formula; space group; method; result; lab value
rhombohedral Al4Co2Mn; R-3m, rhombohedral; r²SCAN; "calculated density 5.03 g/cc; formation energy ΔEcp relative to the most competing phases 21 meV/atom; atomisation energy per atom 4.28 eV/atom; DOS at the Fermi level 0.33 per eV per atom"; -
chalcopyrite silver aluminum sulfide; I-42d, tetragonal; r²SCAN; "calculated density 3.90 g/cc; formation energy ΔEcp relative to the most competing phases -80 meV/atom; atomisation energy per atom 4.00 eV/atom"; density = 3.94 g/cm³ (chalcopyrite)
Na6Li16Au7; Fm-3m; r²SCAN; "calculated density 4.93 g/cc; atomisation energy per atom 2.26 eV/atom; DOS at the Fermi level 0.302 per eV per atom"; -
cubic Ta6Hf10C15; Im-3m, cubic; GGA-PBEsol; "calculated density 13.58 g/cc; formation energy ΔEcp relative to the most competing phases 8 meV/atom; DOS at the Fermi level 0.21 per eV per atom"; -